1. Cu$_6$SeS$_5$ in P3m1, neutral Cu vacancy defect (site 6 of 6), 36-atom host supercell: r2SCAN meta-GGA density of states within about 0.4 eV of the Fermi level 0.378 states/eV per atom
2. (101) TiSb$_2$ surface in I4/mcm, 10.8 Å thick film: MACE-MPA-0 (machine-learned potential) surface energy 0.81 J/m²
3. PdNi, film with its surfaces parallel to the (110) planes, t$_{film}$ ≈ 9 Å, surface ∥ parent {100}_cubic, outermost Pd → Ru: DFT (PBEsol) work function 5.04 eV
4. (100) ordered Sc$_{0.6}$Al$_{0.4}$N surface in C2/m, 8.8 Å thick film: DFT (PBEsol) surface energy 3.47 J/m²